Simulation summary

compound & space group & system & method & remark & result \\
\hline
GaAl4BAs6 & Cm & - & HSE06 & - & volume per atom 21 Å3/atom \\
TaCo2Ni & P4/mmm, no. 123 & - & r2SCAN & - & calculated density 12.54 g/cm³; avg. NN distance rNN 2.545 angstrom; cell parameter a 3.658 angstrom; lattice constant c 3.539 angstrom; mean Ta-site bond distance (CN = 12) 2.559 angstrom \\
Ta2WMoP4 & P3m1, no. 156 & - & SCAN & - & DOS near EF (about ±0.2 eV) 0.412 states/eV per atom \\
SrCoSi & P4/nmm, no. 129 & - & PBEsol+DMFT & - & computed bandgap energy 0.0 eV \\
K2PdClBr3 & Amm2, no. 38 & - & vdW-DF3-opt1 & - & volume per atom 31 Å3/atom \\
Al6N4PAs & P3m1, no. 156 & - & PBEsol & without LO-TO splitting & top zone-centre optical mode 764 cm^-1 \\
Mo3WO12 & P1 & +1.5% biaxial strain in the (001) plane & PET-OMAD-S (machine-learned potential) & - & energy relative to the unstrained structure 0.884 meV per atom; direction-averaged in-plane stress σip (positive for tension) 0.602 GPa \\
In7Sb2 & P-31m, no. 162 & - & HSE12s & - & computed bandgap energy 0.0 eV \\
ScKS2 & R-3m, no. 166 & - & PET-MAD-S 1.6+D3(BJ) (machine-learned potential) & - & formation energy -2.2 eV per atom \\
Ga2Si2O7 & C2/m, no. 12 & - & r2SCAN & doubtful: two programs disagree under PBEsol & lowest q = 0 optical phonon frequency ν_opt (minus sign if imaginary) 96.39 cm^-1 \\
ZnAl2HfN4 & I-42m, no. 121 & - & BLYP+U & - & electron effective mass m* 0.53 mₑ \\
Zn5Se3Te2 & R3m, no. 160 & - & HSE06 & - & electron effective mass m* 0.13 mₑ \\
LuYO3 & P2/m & - & HSE06+BSE & - & refractive index at λ = 589 nm from the Bethe–Salpeter equation 2.138 \\
Lu4C3 & I-43d, no. 220 & keeping the Sc4C3 lattice & r2SCAN & without LO-TO splitting & top zone-centre optical mode 628 cm^-1 \\
lutetium monoxide & P6_3/mmc, no. 194 & - & PET-OMat-S (machine-learned potential) & - & volume per atom 13 Å3/atom \\
wolframite-type ScTaO4 & P2/c & +2% uniaxial strain along [100], other dimensions held & r2SCAN & - & lowest q = 0 optical phonon frequency ν_opt (minus sign if imaginary) 111.8 cm^-1; mean clamped-ion dielectric constant 4.662; isotropically averaged refractive index n(λ → ∞) 2.159 \\
SrLuO4 & Cm, no. 8 & - & MACE-MPA-0 (machine-learned potential) & - & lowest q = 0 optical phonon frequency ν_opt (minus sign if imaginary) 78.11 cm^-1 \\
ZnLaCoAl2 & P4/mmm, no. 123 & - & PBEsol & - & volume per atom 19 Å3/atom \\
Mn2GaC & C2/m, no. 12 & - & r2SCAN & - & computed bandgap energy 0.0 eV \\
Y2ScGaN4 & Pmmm, no. 47 & - & HSE06 & - & volume per atom 13 Å3/atom \\
CuHg2GaSe4 & I-4 & +0.75% shear strain between [110] and [001] & SevenNet-0 (machine-learned potential) & - & energy relative to the unstrained structure 0.088 meV per atom; shearing stress (τ) 0.143 GPa \\
Ti3AlC & Pm-3m & - & LDA & - & DOS near EF (about ±0.2 eV) 0.566 states/eV per atom \\
Ti2Nb2Ru & R-3m, no. 166 & - & HSE06 & without LO-TO splitting & top zone-centre optical mode 276 cm^-1 \\
Cs2AgAuTiS4 & C222, no. 21 & P = 1 GPa & PBEsol+DMFT & - & maximum PM-phase persistent d-shell moment 0.000 Bohr magnetons; max. instantaneous d moment 1.497 Bohr magnetons \\